## double perovskite Ba2LuNbO6
LDA results
calculated smallest valence-to-conduction band separation at the same k-point: 2.91 eV

## CaNi12Ge3As4 (P-6, no. 174)
PBEsol results
bulk modulus K: 145 GPa

## TiCoRu2Al2 (P3m1, no. 156)
r²SCAN results
volume: 13.1 Å3/atom

## Ba3AlO5 (I4/mcm, no. 140)
r²SCAN results
elongation of the Wulff polyhedron: 1.11
flatness of the Wulff construction: 1
surface area fraction of the dominant form on the equilibrium crystal shape: 78 %
Wulff-averaged surface energy: 0.62 J/m2
5 nm particle formation energy: -2.757 eV/atom
ECS sphericity: 0.91

## Ti2Co2AlSi (P21/m, no. 11)
r²SCAN results
theoretical density: 5.50 g/cm³
ΔE vs. competing phases: 138 meV/atom
cohesive energy per atom: 5.06 eV/atom
electronic density of states at the Fermi level N(E_F): 0.48 per eV per atom

## La3YSi4O13 (100) (P-1, no. 2)
r²SCAN results
surface energy γ: 0.77 J/m2

## HgCd2ZnO4 (Pmn21, no. 31)
r²SCAN results
volume: 15.3 Å3/atom

## ZnGa2AlGeN5 (P1, no. 1)
r2SCANh results
heat of formation: -0.70 eV/atom

## Mg6AsPN2 (Imm2)
r2SCAN+rVV10 results
theoretical density: 3.19 g/cm³
ΔE vs. competing phases: 3 meV/atom
cohesive energy per atom: 3.63 eV/atom

## Li10Sr5Ge4SiO20 (P1)
r²SCAN results
heat of formation: -2.52 eV/atom

## Co2Ge3 (C2/c)
r²SCAN results
volume: 14.7 Å3/atom

## Ni5Zn4Ge2 (116) (Immm, no. 71)
RPBE results
remark: on (116), O next to Ni and Zn, H to Ge and Ni
RPBE energy of H2O fragments coadsorbed on neighboring sites: 0.34 eV

## RbHf7N8 (P-3m1, no. 164)
r²SCAN results
volume: 12.6 Å3/atom

## ErPt3Ga2 (P63/mmc, no. 194)
r²SCAN results
bulk modulus K: 161 GPa

## MgNb2O4 (Pbcn, no. 60)
r²SCAN results
total magnetic moment per atom: 0.00 μB per atom

## Na2CaCu2Ge2Se6 (C2)
HSE06 results
calculated smallest valence-to-conduction band separation at the same k-point: 2.41 eV
calculated fundamental gap including spin–orbit effects: 2.34 eV

## Mg2Pt4Si (P4/mmm), (111) surface
r²SCAN results
E_vac − E_F: 4.59 eV

## AgGaGe2O6 (C2/c)
r²SCAN results
volume: 11.8 Å3/atom

## Mn2Cu2In3 (101) (Pnma, no. 62)
r²SCAN results
surface energy γ: 0.96 J/m2

## K2BeSnSe4 (I-42m)
HSE06 results
calculated band gap: 2.69 eV

## Ga2Al2GeSb2Te (011) (P21212, no. 18)
r2SCAN+rVV10 results
E_vac − E_VBM: 5.15 eV

## CuZn4AlS6 (C222)
HSE06 results
heat of formation: -0.97 eV/atom

## KSc3O5 (Pnma, no. 62)
r²SCAN results
theoretical density: 3.40 g/cm³
ΔE vs. competing phases: 24 meV/atom
cohesive energy per atom: 6.48 eV/atom

## Ti2CuHg (P4mm)
r²SCAN results
remark: the magnetic order is undecided
total magnetic moment per atom: 0.09 μB per atom

## Cs3SnPo3 (C2/m, no. 12)
r2SCAN+rVV10 results
modulus of rigidity (G): 6 GPa
Young's modulus E: 16 GPa

## Pd2Cu3Hg2 (Cmcm)
r²SCAN results
calculated band gap: 0.00 eV

## YBiO3 (R3c, no. 161), neutral vacancy on the O sublattice (V(O)), in the oxygen-rich limit
r²SCAN results
energy of formation: 4.66 eV

## KGd2H2S2 (P63/mmc), interstitial H
r²SCAN results
binding energy (BE) of one additional H atom: 0.69 eV
change in cell volume induced by one extra hydrogen atom: -3.8 Å3
change in total magnetic moment of the cell on adding one H atom: -0.69 μB

## CaCuGa6 (P4/mmm)
r2SCAN+rVV10 results
bulk modulus K: 75 GPa

## BeCN2 (Pbcm, no. 57)
HSE06 results
calculated smallest valence-to-conduction band separation at the same k-point: 2.63 eV

## silver metaniobate (AgNbO3) (R3c, no. 161)
r²SCAN results
heat of formation: -2.08 eV/atom

## PbZn(BO3)2 (P2/c, no. 13)
r2SCAN+rVV10 results
heat of formation: -1.82 eV/atom